- B3 Ca1 O7 Y1 (Cmm2): r2SCAN meta-GGA electronic dielectric permittivity εel (r2SCAN meta-GGA) 3.29
- Al2 B16 Mg3 Ru3 (P6̄2m): r2SCAN+rVV10 density 4.58 g/cm³, energy relative to competing phases 47 meV atom⁻¹, energy of cohesion 5.81 eV per atom, electronic DOS g(EF) 0.20 per eV per atom
- Ba2Hf2Ge3O12 (P212121): r2SCAN, harmonic r2SCAN-calculated lowest optical vibrational frequency at Γ (minus sign for imaginary modes) 38 cm-1, r2SCAN frequency of the highest-lying Γ phonon before the LO-TO correction 913 cm-1, lowest r2SCAN vibrational frequency among modes that double the unit cell (negative for an imaginary mode) 30 cm-1, wavenumber of the largest imaginary mode at the r²SCAN level (written as negative, 0 if absent) 0 cm-1, maximum phonon frequency (r2SCAN) 919 cm-1, average phonon frequency ⟨ω⟩ calculated with r2SCAN 354 cm-1
- Co4 Li3 Si8 (Pm3̄m), (1 1 0) surface plane, NM calculation: DFT (PBEsol) surface energy 1.07 J/m^2